| Crystal | Space group | Method | Real permittivity ε′ at 633 nm | Imaginary dielectric function ε_2(633 nm) |
|---|---|---|---|---|
| YRh4B4 | P42/n | r²SCAN | 7.7 | 21 |
| Rb(O2)2 | Cmce | r²SCAN | 1.4 | 0.01 |
| Sc4ZrPt5 | P4/mmm | r²SCAN | -7.3 | 7.9 |
| BaCa3Pt | Pmn21 | r2SCAN+rVV10 | -7.6 | 8.1 |
| Ti3VGa2C2 | P3m1 | r²SCAN | 6.9 | 20 |
| La3Pd4Sn4 | Immm | r²SCAN | -0.25 | 18 |
| BaBiO3 | R-3 | r²SCAN | 4.0 | 0.04 |
| ScZr2Ir3 | P-3m1 | r²SCAN | -2.1 | 8.7 |
| BaMg3In2 | P63/mmc | r²SCAN | -12 | 19 |
| SrMg3Au3 | P63/m | r²SCAN | -17 | 17 |
| CeEuCo4Si4 | P4/mmm | r²SCAN | -1.1 | 15 |
| Ca6Mg2P | Fm-3m | r²SCAN | -4.9 | 5.4 |
| YAgAs2 | Pnma | r²SCAN | 12 | 19 |
| Mn2CuAl3 | P4/mmm | r²SCAN | -1.9 | 21 |
| YMgPd6 | P4/mmm | r²SCAN | 4.5 | 16 |
| Nb2Pd8Ge | Immm | r²SCAN | 11 | 34 |
| RhCu | Pmmn | r²SCAN | -16 | 28 |
| Ni3PtTe8 | C2/m | r2SCAN+rVV10 | -12 | 25 |
| Zr2Ir3Al | P63/mmc | r²SCAN | -1.6 | 22 |
| ScZr2Ti2 | P4/mbm | r²SCAN | -2.3 | 28 |
| Ca3La3Pd4 | Amm2 | r²SCAN | -3.8 | 15 |
| La2Ir2Ag | Immm | r²SCAN | 0.59 | 16 |
| Zr2ZnSb | P21/m | r²SCAN | 5.6 | 16 |
| Pd8CuGa2 | Immm | r²SCAN | -8.3 | 20 |
| NiAu2Sb6 | P-31m | r2SCAN+rVV10 | -17 | 29 |
| CaSn | Cmcm | r²SCAN | 4.2 | 23 |
| ZrNi2B2 | Cmc21 | r²SCAN | -2.3 | 23 |
| Hf2RuSi2 | C2/m | r²SCAN | 8.3 | 20 |
| La2RhPdP2O2 | P-4m2 | r²SCAN | 8.3 | 4.1 |
| La2Zn3Ga5 | Ibam | r²SCAN | 1.4 | 28 |
| TmMgSn | I4/mmm | r²SCAN | 7.1 | 15 |
| CaRh2GaGe | I4mm | r²SCAN | -0.75 | 18 |